AlH(CH3)2I* + Cu* -> Al(CH3)2I* + CuH* step on the Al-terminated θ-CuAl2(001) slab by harmonic transition-state theory on RPBE//rev-vdW-DF2 (remark: the surface itself rearranges; only an estimate, as no saddle converged) -> log10 of the forward rate constant in s⁻¹ at 200 °C, per site at unit coverages 0.9, log10 of the forward rate constant in s⁻¹ at 300 °C, per site at unit coverages 2.7, log10 of the forward rate constant in s⁻¹ at 400 °C, per site at unit coverages 4.0